Simulation summary

We ran DFT (r2SCAN) on Al6Ga3Hf2Zr (No. 69) and found that its electronic density of states near the Fermi level (within about 0.4 eV) is 0.288 states/eV per atom, its maximum zone-centre phonon frequency ω_max of the modelled cell is 341.1 cm-1 and its mixing energy relative to HfGaAl2 and ZrGaAl2 in the I4/mmm structure is 0.184 meV per atom.

When MnPd (No. 123) is calculated with mBEEF, the electronic density of states near the Fermi level (within about 0.4 eV) is 0.410 states/eV per atom and the largest on-site spin moment is 4.237 Bohr magnetons. Measurements on MnPd (CuAuI type, P4/mmm) find an ordered moment of 4.4 μB (for Mn, 298 K, neutron diffraction).

When BaBeSi (Pnma) is calculated with LAK, the electronic density of states near the Fermi level (within about 0.4 eV) is 0.229 states/eV per atom.

When Al3Rh2Ta (No. 123) is calculated with DFT (r2SCAN), the electronic density of states near the Fermi level (within about 0.4 eV) is 0.331 states/eV per atom and the maximum zone-centre phonon frequency ω_max of the modelled cell is 403.6 cm-1.

We ran WC on GeSnZr4 (No. 74) and found that its electronic density of states near the Fermi level (within about 0.4 eV) is 0.788 states/eV per atom.

When CSn5 (No. 187) is calculated with hybrid DFT (HSE06), the electronic density of states near the Fermi level (within about 0.4 eV) is 0.242 states/eV per atom.

We ran optB88-vdW on Se4Sn3Te2 (No. 12) and found that its electronic density of states near the Fermi level (within about 0.4 eV) is 0.406 states/eV per atom.

When HfMn2Cu2Zn (Imm2) is calculated with vdW-DF2, the electronic density of states near the Fermi level (within about 0.4 eV) is 0.961 states/eV per atom.

When CaCdGa3 (No. 22) is calculated with DFT (r2SCAN), the electronic density of states near the Fermi level (within about 0.4 eV) is 0.217 states/eV per atom.

When Sr2MgAlIn2 (Cm) is calculated with DFT (r2SCAN), the electronic density of states near the Fermi level (within about 0.4 eV) is 0.394 states/eV per atom, the maximum zone-centre phonon frequency ω_max of the modelled cell is 238.2 cm-1 and the mixing energy relative to Sr2MgIn3 and Sr2MgAl3 in the Cm structure is -6.635 meV per atom.

When Cd3Cu2O6Zn (No. 5) is calculated with PBEsol+SOC, the electronic density of states near the Fermi level (within about 0.4 eV) is 0.507 states/eV per atom, the largest on-site spin moment is 0.489 Bohr magnetons and the maximum absolute m_orb over all atomic sites is 0.071 Bohr magnetons.

When CoMn2Ni9 (No. 164) is calculated with DFT (PBEsol), the electronic density of states near the Fermi level (within about 0.4 eV) is 1.129 states/eV per atom, the spin polarization ratio near the Fermi energy is -29.35 %, the shear modulus (VRH average) is 106.9 GPa, the isotropic Young's modulus in the Voigt–Reuss–Hill (VRH) scheme is 274.3 GPa, the C11 is 379.0 GPa and the C12 is 137.0 GPa.

We ran DFT (r2SCAN) on CoPt3Si8 (No. 221) and found that its electronic density of states near the Fermi level (within about 0.4 eV) is 0.164 states/eV per atom, its maximum zone-centre phonon frequency ω_max of the modelled cell is 433.2 cm-1 and its mixing energy relative to CoSi2 and PtSi2 in the Fm-3m structure is -15.79 meV per atom.

When CCrTi (No. 129) is calculated with hybrid DFT (HSE06), the electronic density of states near the Fermi level (within about 0.4 eV) is 0.216 states/eV per atom and the maximum zone-centre phonon frequency ω_max of the modelled cell is 697.9 cm-1.

We ran DFT (PBEsol) on RhSn2 (No. 140) and found that its electronic density of states near the Fermi level (within about 0.4 eV) is 0.392 states/eV per atom.

We ran DFT (PBEsol) on Ti4Ru4C3N (I4mm) and found that its electronic density of states near the Fermi level (within about 0.4 eV) is 0.527 states/eV per atom, its shear modulus (VRH average) is 171.1 GPa, its isotropic Young's modulus in the Voigt–Reuss–Hill (VRH) scheme is 426.0 GPa, its C11 is 573.7 GPa, its C12 is 78.18 GPa and its C13 is 171.2 GPa.